With r2SCAN on r2SCAN+rVV10 geometries, we obtain for a surface Ti atom (bonded to 8 Si, and to N of the adsorbate; 0.1 Å above the adsorbate-free surface's top heavy atom) beside intact adsorbed HNMe2 on bare C54-TiSi2(001) (coverage 0.64 per nm²) (remark: the thin slab distorts; the surface is metastable, as it has a lower form) a ground-state Bader charge of Ti of 1.33 e and a Q_Bader of Ti (final state, incl. core-hole charge) of 0.93 e. Calculations on a Ti atom (bonded to 7 O at 2.08 to 2.23 Å and 1 Zr at 2.62 Å; 3.1 Å from the defect's centre; 2.5 Å into the orthorhombic Hf0.5Zr0.5O2 from the electrode's outer plane that the polarization points towards) at Al on N's site (in the electrode's outer plane that the polarization points towards) in a stack of orthorhombic Hf0.5Zr0.5O2 sandwiched between two TiN(111) electrodes with 5.6 extra O/nm² with r2SCAN meta-GGA (remark: one small model of the interface; the oxide has a head-to-head domain wall; includes a wider rearrangement of the stack; atoms move off their sites) yield a ground-state Bader charge of Ti of 1.40 e and an electron accumulation on the atom upon its core ionization, counted over bands within approx. 1 eV of the Fermi level of 0.17. Calculations on the Ti_i defect in molybdenum mononitride (MoN) (No. 62) with r2SCAN meta-GGA yield a Ti Bader charge of 1.33 e, an atomic magnetic moment of titanium of 0.0 Bohr magnetons, an Ω_rel of 18.7 Å³, a minimum Ti-N distance of 1.89 angstrom and a minimum Ti-Mo distance of 2.30 angstrom. With r2SCAN meta-GGA, we obtain for the Va_O defect in antiferrodistortive strontium titanium oxide (charge +2, on the O site with 2 Ti at 1.96 Å and 4 Sr at 2.76 Å) an average Bader charge of 2 Ti atoms 2.1 Å from the defect center of 2.20 e, an average Bader charge of 8 O atoms 2.6 Å from the defect center of -1.32 e, an average Bader charge of 2 Sr atoms 2.8 Å from the defect center of 1.62 e, an average Bader charge of 2 Sr atoms 2.9 Å from the defect center of 1.62 e, an average Bader charge of 2 O atoms 3.9 Å from the defect center of -1.25 e and a Bader charge of one O atom 5.4 Å from the defect center of -1.28 e. With r2SCAN on r2SCAN+rVV10 geometries, we obtain for a surface Ti atom (bonded to 5 O, and to O of the adsorbate; 0.7 Å below the adsorbate-free surface's top heavy atom) beside intact adsorbed MeOH on clean (101)-oriented anatase-type TiO2 surface (coverage = 0.86/nm2) a ground-state Bader charge of Ti of 2.31 e and a Q_Bader of Ti (final state, incl. core-hole charge) of 2.11 e. Calculations on the Ti_Mo defect in molybdenum (Mo) (No. 229) (supercell size: 108 sites) with r2SCAN meta-GGA yield a Ti Bader charge of 1.21 e, a minimum Ti-Mo distance of 2.75 angstrom, an off-centre shift of titanium relative to its lattice site of 0.00 angstrom, a coordination number of Ti of 8, an Ω_rel of -0.2 Å³ and an isotropic part of the elastic dipole tensor of -0.3 eV. With r2SCAN meta-GGA, we obtain for Ti on Pt's site at the top of the slip by 1/6[11-2] on (111) in platinum (Pt) (No. 225) a net atomic charge of Ti from Bader analysis, site nearest the fault plane of 1.71 e, a nearest-neighbour distance of Ti at the site closest to the fault plane of 2.717 angstrom, a Bader charge of Ti far from the fault of 1.71 e, a dNN(Ti) far from the fault of 2.732 angstrom and a defect relaxation volume away from the fault, in the bulk-like region of -0.8 Å³. Calculations on a surface Ti atom (bonded to 3 O, and to 2 O of the adsorbate; 0.9 Å above the adsorbate-free surface's top heavy atom; one of 2 alike) beside intact adsorbed RuO4 on TiN(111) with a complete O monolayer at the would-be N positions and 1/3 ML of H bound to O (coverage = 1.08/nm2) with r2SCAN on r2SCAN+rVV10 geometries (remark: an idealized termination; partly dissociated, with a bond stretched by over 18%; a bond of the surface opens) yield a ground-state Bader charge of Ti of 2.19 e, a Q_Bader of Ti (final state, incl. core-hole charge) of 1.83 e and a max–min spread in initial-state Ti 2p3/2 chemical shifts among like atoms of 0.09 eV. With r2SCAN on r2SCAN+rVV10 geometries, we obtain for a Ti atom (in ITi; bonded to I, and to 2 O and 2 Ru of the surface) of reacted TiI4 (split into ITi (on O and Ru) and 3 × I (on Ru)) on (0001) face of ruthenium with 25% of its hcp hollows filled by oxygen in a 2×2 superstructure (coverage = 0.99/nm2) (remark: other products may be lower) a ground-state Bader charge of Ti of 1.83 e, a Q_Bader of Ti (final state, incl. core-hole charge) of 1.48 e and an adsorbate's uptake of Bader electrons in response to core ionisation (overstates the charge transfer) of 1.26. With r2SCAN+rVV10, we obtain for Ti single atom on pristine 1H-phase MoSe2 monolayer, free-standing (adatom at its binding site) a net Bader charge of Ti of 1.03 e, a Hirshfeld moment on Ti of 2.26 Bohr magnetons, a total spin magnetic moment of 4 Bohr magnetons, a shortest Ti-Se distance of 2.48 angstrom and a shortest Ti-Mo distance of 3.16 angstrom. With r2SCAN meta-GGA, we obtain for Ti on W's site in 2H-WSe2 (P63/mmc) (2H polytype, at the measured lattice, charge 0, atom: Ti with 6 Se at 2.52 to 2.53 Å, part of the defect) (remark: the ground state's spin is unsure) a ground-state Bader charge of Ti of 1.50 e. With r2SCAN+rVV10, we obtain for single Ti atom on freestanding h-BN monolayer with a 21.8° tilt grain boundary of pentagon-heptagon (5-7) pairs containing B-B bonds (binding site reached from above the sheet) a net Bader charge of Ti of 0.56 e, a Hirshfeld moment on Ti of 3.02 Bohr magnetons, a total spin magnetic moment of 4 Bohr magnetons, a shortest Ti-N distance of 2.37 angstrom and a shortest Ti-B distance of 2.39 angstrom. Calculations on Ti on Si's site at the stacking fault (4,1) on (0001) in carborundum (SiC) (No. 186) (4H, Zhdanov sequence towards the Si face, q = 0) with r2SCAN (VASP) yield a net atomic charge of Ti from Bader analysis, site nearest the fault plane of 1.8 e, a minimum Ti–C separation for the site nearest the fault plane of 1.997 angstrom, a Ti off-site displacement (site nearest the fault plane) of 0.00 angstrom, a Bader charge of Ti far from the fault of 1.8 e, a minimum Ti–C distance far from the fault plane of 2.000 angstrom and a distance of the Ti atom from its ideal site in the bulk-like region far from the fault of 0.05 angstrom. Calculations on a Ti atom (in C9H21O3Ti; bonded to 3 O, and to N of the surface) of the adsorbed product of the step N-H* + Ti(OiPr)4 → N-Ti(OiPr)3* + iPrOH on NH2/NH-terminated β-Si3N4(0001) with 6.0 NH2 nm⁻² and 6.0 NH nm⁻² (coverage = 0.67/nm2) with r2SCAN on r2SCAN+rVV10 geometries (remark: the product may have lower forms; less sure, as electrons probably drifted into a level that the hole pulls down) yield a Q_Bader of Ti (final state, incl. core-hole charge) of 1.95 e and an adsorbate's uptake of Bader electrons in response to core ionisation (overstates the charge transfer) of 0.48. With r2SCAN meta-GGA, we obtain for an excess Ti atom in non-crystalline Ta36Si14N50 (initially placed in the largest voids and relaxed, averaged over sites) (remark: a learned potential made the glass) a net Bader charge on Ti at the saddle point of the lowest-barrier jump of 1.69 e, an atomic volume of Ti from Bader analysis, saddle point of the easiest hop of 9.8 Å³, a local magnetic moment of Ti at the transition state of the lowest-barrier jump of 0.2 Bohr magnetons and a closest-atom distance from Ti at the transition state of the lowest-barrier diffusion hop of 1.92 angstrom. With r2SCAN (VASP), we obtain for Ti on Al's site at the coherent twin boundary on (111) in Al (Fm-3m) a net atomic charge of Ti from Bader analysis, site nearest the fault plane of 1.0 e, a minimum Ti–Al separation for the site nearest the fault plane of 2.808 angstrom, a Ti off-site displacement (site nearest the fault plane) of 0.00 angstrom, a Bader charge of Ti far from the fault of 1.0 e, a minimum Ti–Al distance far from the fault plane of 2.805 angstrom and a distance of the Ti atom from its ideal site in the bulk-like region far from the fault of 0.00 angstrom. Calculations on a Ti atom (bonded to 4 N at 2.08 to 2.12 Å; 2.1 Å from the defect's centre; 2.1 Å into the electrode from the electrode's outer plane) at an N vacancy (4.2 Å into the electrode from the electrode's outer plane) in a stack of amorphous SiO2 sandwiched between TiN(001) electrodes with 1.7 additional O atoms/nm² with r2SCAN meta-GGA (remark: one small model of the interface) yield a ground-state Bader charge of Ti of 1.31 e. With r2SCAN+rVV10, we obtain for single Ti atom on freestanding monolayer 1H-WS2 with a V_W defect (adatom at its binding site) a net Bader charge of Ti of 1.67 e, a shortest Ti-S distance of 2.41 angstrom and a shortest Ti-W distance of 3.16 angstrom. With r2SCAN meta-GGA, we obtain for Ti migration by the interstitial mechanism in HfN (Fm-3m) a Bader charge on Ti at the saddle point of 0.96 e, a local magnetic moment on Ti in the transition state of 0.0 Bohr magnetons, a V_rel (saddle point) of 21.9 Å³, a shortest Ti–N separation in the transition-state geometry of 1.93 angstrom and a shortest Ti–Hf separation in the transition-state geometry of 2.09 angstrom.